r²SCAN+rVV10 run on CaPbSe2 (I4_1/amd) finished: mass per unit volume = 6.11 g/cm3, energy relative to competing phases = 17 meV/atom, cohesive energy of the solid = 4.17 eV per atom
r²SCAN+U run on CaCo5O10 (Cc) finished: mass per unit volume = 4.40 g/cm3, energy relative to competing phases = 83 meV/atom
PBEsol run on CaW4C4 (I4/m) finished: mass per unit volume = 12.23 g/cm3, energy relative to competing phases = 110 meV/atom, D(EF) = 0.45 per eV per atom
r2SCAN run on Rb2YScS4 (R-3m) finished: mass per unit volume = 3.47 g/cm3, energy relative to competing phases = 13 meV/atom, cohesive energy of the solid = 4.75 eV per atom
r²SCAN+U run on AlV7O16 (C2/c) finished: mass per unit volume = 4.51 g/cm3, energy relative to competing phases = 19 meV/atom
r2SCAN run on Ba4CaTiNb2O12 (R3m) finished: mass per unit volume = 5.88 g/cm3, energy relative to competing phases = 2 meV/atom, cohesive energy of the solid = 6.38 eV per atom
r2SCAN run on ScMg2Ti4C2 (R-3m) finished: mass per unit volume = 3.50 g/cm3, energy relative to competing phases = 38 meV/atom, cohesive energy of the solid = 5.07 eV per atom, D(EF) = 0.44 per eV per atom
r2SCAN run on RbTcN2 (Fd-3m) finished: mass per unit volume = 4.53 g/cm3, energy relative to competing phases = 17 meV/atom, cohesive energy of the solid = 4.44 eV per atom, D(EF) = 0.37 per eV per atom
r2SCAN run on OsIr2Al2Ge5 (I4/mmm) finished: mass per unit volume = 9.94 g/cm3, energy relative to competing phases = 127 meV/atom, cohesive energy of the solid = 5.19 eV per atom, D(EF) = 0.29 per eV per atom
r²SCAN+D4 run on TaNbO2I4 (P1) finished: mass per unit volume = 6.14 g/cm3, energy relative to competing phases = 27 meV/atom
r2SCAN run on In4S3 (Pnnm) finished: mass per unit volume = 5.05 g/cm3, energy relative to competing phases = 17 meV/atom, cohesive energy of the solid = 3.23 eV per atom
r2SCAN run on Cu2SCl (R3m) finished: mass per unit volume = 4.36 g/cm3, energy relative to competing phases = -4 meV/atom, cohesive energy of the solid = 3.48 eV per atom, D(EF) = 0.55 per eV per atom